First-principles data

AgNCO [P21/m, #11], at 4.5 GPa by PBEsol+D3(BJ) -> hole mass (harmonic mean over directions) 1.181 m_e
Ba2PbSn2O7 [I4/mmm], at 10 GPa by r2SCAN -> hole mass (harmonic mean over directions) 1.893 m_e